Task: estimate the HSE06 result for Mg₂La₄HgSn intermetallic (#47).
Answer: enthalpy of formation -0.47 eV per atom

Task: estimate the HSE06 result for Ni₃Sn₂ intermetallic (#166) (remark: doubtful: it includes the strain energy of another functional's geometry).
Answer: enthalpy of formation -0.24 eV per atom
Measurements on Ni3Sn2 (phase not stated) find a formation enthalpy of -157 kJ/mol (298 K).

Task: estimate the vdW-DF-cx result for NaHClBr (Cm).
Answer: calculated widest gap in the density of states around EF 4.970 eV and calculated highest occupied to lowest unoccupied eigenvalue gap 4.970 eV

Q: What does HISS give for a (001) film of YPt4Ge (about 14 Å thick (on the ordered crystal's own axes), with Lu for the outermost Y)?
A: The workfunction is 4.13 eV.

Task: estimate the r2SCAN result for the (101) surface plane of barium yttrium cobalt phosphide (BaYCo₄P₄) (#123) (film 7.0 angstroms in thickness).
Answer: surface energy γ 1.21 J/m²

Q: What does PBEsol give for the (110) surface plane of Ag₄CuAl₃ intermetallic (#10) (film 4.9 angstroms in thickness)?
A: The calculated band gap Eg is 0.00 eV.

Q: What does HSE06 give for Sc₄Pd₂AuIn intermetallic (#166) (remark: doubtful: it includes the strain energy of another functional's geometry)?
A: The enthalpy of formation is -0.86 eV per atom.

Q: What does PBEsol give for CoIr₂Ni₃GeSi₅ (#25)?
A: The electronic DOS in a window of about ±0.4 eV centered on the Fermi energy is 0.344 states/eV per atom, the spin polarization near EF is -8.90 %, the highest spin magnetic moment among all atomic sites is 0.464 μB and the ΔH_mix relative to Co₃Ni₃GeSi₅ (Pmm2) and Ir₃Ni₃GeSi₅ (Pmm2) is 8.747 meV atom⁻¹.

Q: What does PET-OMat-S (machine-learned potential) give for Cs₂MnF₂Cl₄ (#139)?
A: The min. optical phonon freq. at Γ (imag. as negative) is -38.53 cm^-1.

Q: What does PBEsol give for thortveitite-type indium pyrosilicate?
A: The ε(0) is 9.4.

Task: estimate the PBEsol result for the (101̄1) surface plane of GdGa₂ intermetallic (#191) (film 10.8 angstroms in thickness).
Answer: surface energy γ 1.12 J/m²

Task: estimate the MS2 result for hafnium tantalum germanide (HfTa₂Ge₂) (#127) (remark: doubtful: it includes the strain energy of another functional's geometry).
Answer: enthalpy of formation -0.50 eV per atom

Q: What does MACE-MPA-0 (machine-learned potential) give for barium hafnium niobium oxide (Ba₂HfNbO₆) (#225)?
A: The longitudinal sound speed in the polycrystalline material is 5.979 km s⁻¹, the S-wave velocity of the polycrystalline material is 3.311 km s⁻¹ and the Debye temperature from elastic wave velocities is 448.7 K.

Q: What does r2SCAN-L give for W₂AgCuAl₈ intermetallic (#149)?
A: The electronic DOS in a window of about ±0.4 eV centered on the Fermi energy is 0.502 states/eV per atom.

Task: estimate the HSEsol result for the (100) surface plane of NbSn₂ intermetallic (#139) (film 7.3 angstroms in thickness).
Answer: calculated band gap Eg 0.00 eV
Measurements on bulk NbSn2 (Fddd) find a band gap of 0 eV (a metal, no gap).

Q: What does PBEsol give for titanium oxide (Ti₄O₅) (#87)?
A: The electronic DOS in a window of about ±0.4 eV centered on the Fermi energy is 0.483 states/eV per atom.